{"compound": "SrLaAg₂Sb₂", "space_group": "No. 164", "method": "SevenNet-l3i5 (machine-learned potential)", "stiffness matrix element C44 [GPa]": 16.63, "ν_VRH": 0.342, "polycrystalline P-wave velocity [km s⁻¹]": 3.330, "S-wave velocity of the polycrystalline material [km s⁻¹]": 1.634, "ΘD (elastic) [K]": 179.0}
{"compound": "WTiGe₂", "space_group": "No. 187", "method": "r2SCAN", "a-axis length [angstrom]": 3.029, "cell parameter along the c axis [angstrom]": 7.970, "crystal density [g/cm³]": 9.882, "average nearest-neighbor distance [angstrom]": 2.637}
{"compound": "ordered AlP₀.₅As₀.₅", "space_group": "No. 26", "system": "fixed Al₂PSb cell", "method": "r2SCAN", "average nearest-neighbor distance [angstrom]": 2.493, "average distance from the As site to its 4 nearest neighbors [angstrom]": 2.556}
{"compound": "CaAg₂SiS₃Se", "space_group": "No. 1", "method": "PBEsol", "G_VRH [GPa]": 12.52, "VRH Young's modulus [GPa]": 34.47, "ν_VRH": 0.376, "polycrystalline P-wave velocity [km s⁻¹]": 3.743, "S-wave velocity of the polycrystalline material [km s⁻¹]": 1.668}
{"compound": "Ba₃P₂O₈", "space_group": "No. 166", "system": "[1-100]–[11-20] shear strain: +2.25%", "method": "SevenNet-l3i5+D3(BJ) (machine-learned potential)", "total energy per atom referenced to zero strain [meV/atom]": 0.721, "tangential stress [GPa]": 0.690}
{"compound": "Sc₂CuAgSe₄", "space_group": "No. 8", "method": "r2SCAN", "softest optical mode frequency at q = 0 (negative if unstable) [cm^-1]": 52.73}
{"compound": "GaB2P2Sb", "space_group": "P3m1", "method": "HSE06", "stiffness matrix element C13 [GPa]": 42.93, "stiffness matrix element C33 [GPa]": 275.8, "stiffness matrix element C44 [GPa]": 80.40, "ν_VRH": 0.188, "Vickers hardness predicted by an empirical model [GPa]": 13.31, "polycrystalline P-wave velocity [km s⁻¹]": 7.066}
{"compound": "Cr₆N", "space_group": "No. 162", "method": "r2SCAN", "remark": "without LO-TO splitting", "highest-frequency Γ mode without LO–TO splitting [cm^-1]": 666}
{"compound": "CaYSeS", "space_group": "No. 160", "system": "[0001]–[1-100] shear strain: +2.4%", "method": "r2SCAN", "average nearest-neighbor distance [angstrom]": 2.795, "smallest first-neighbour distance of selenium [angstrom]": 2.860, "longest center-to-vertex distance in the Se coordination polyhedron [angstrom]": 2.946}
{"compound": "Ti₃Co₂Cu", "space_group": "No. 164", "method": "r2SCAN", "remark": "without LO-TO splitting", "highest-frequency Γ mode without LO–TO splitting [cm^-1]": 281}
{"compound": "Ti₅CN₄", "space_group": "No. 187", "method": "PBEsol", "near-Fermi-level density of states (DOS, window half-width ≈ 0.2 eV) [states/eV per atom]": 0.850, "spin polarization near the Fermi level [%]": 1.70, "largest local spin magnetic moment μ_spin [Bohr magnetons]": 0.170}
{"compound": "InB3P2As2", "space_group": "P3m1", "method": "PBEsol", "atomic volume [Å³ per atom]": 15.5}
{"compound": "PtTe2", "space_group": "P-3m1", "method": "optB88-vdW", "near-Fermi-level density of states (DOS, window half-width ≈ 0.2 eV) [states/eV per atom]": 0.437, "average vF [10⁵ m/s]": 5.418}
{"compound": "TaSi₃CGe₃", "space_group": "No. 160", "method": "r2SCAN", "remark": "without LO-TO splitting", "highest-frequency Γ mode without LO–TO splitting [cm^-1]": 610}
{"compound": "Mo2RhAg", "space_group": "Pmmm", "system": "on the lattice of Mo2RhNi", "method": "PBEsol", "remark": "without LO-TO splitting", "highest-frequency Γ mode without LO–TO splitting [cm^-1]": 278}
{"compound": "Sc₂S", "space_group": "No. 164", "method": "PBEsol", "remark": "without LO-TO splitting", "highest-frequency Γ mode without LO–TO splitting [cm^-1]": 349}